DFT results

| crystal | case | method | remark | pseudocubic lattice parameter, shortest axis [angstrom] | median of the three pseudocubic lattice parameters [angstrom] | longest edge of the pseudocubic cell [angstrom] |
|---|---|---|---|---|---|---|
| Pca2₁ Hf$_{0.5}$Zr$_{0.5}$O$_2$ with 6.25% Si on the cation sites | ε$_{xx}$ = ε$_{yy}$ = -1% referred to the polar phase's (111) plane, this phase's own lowest-energy orientation, one SQS realization, Hf$_{15}$Zr$_{15}$Si$_2$O$_{64}$ | r2SCAN+rVV10 | not checked against measurements | 4.990 | 5.019 | 5.280 |
| lanthanum and yttrium co-doped monoclinic ZrO$_2$ (P21/c) on 6.25% and 6.25% of cation sites respectively, with 3.12% of O sites vacant for charge compensation | relaxed lattice parameters and positions (zero stress), one Zr$_{28}$La$_2$Y$_2$O$_{62}$ SQS, no configurational averaging | r2SCAN+rVV10 | not checked against measurements | 5.174 | 5.258 | 5.316 |
| P42/nmc tetragonal Hf$_{0.5}$Zr$_{0.5}$O$_2$, Al on 6.25% of cation sites, compensating O vacancies on 1.56% of O sites | ε$_{xx}$ = ε$_{yy}$ = -2% referred to the polar phase's (001) plane, this phase's own lowest-energy orientation, one SQS realization, Hf$_{15}$Zr$_{15}$Al$_2$O$_{63}$ | DFT-PBEsol | not checked against measurements | 4.914 | 5.088 | 5.126 |
| Pca2₁ ZrO$_2$ with 6.25% Ce on the cation sites | ε$_{xx}$ = ε$_{yy}$ = +1% referred to the polar phase's (001) plane, this phase's own lowest-energy orientation, one SQS realization, Zr$_{30}$Ce$_2$O$_{64}$ | DFT (r2SCAN) | not checked against measurements | 5.073 | 5.149 | 5.358 |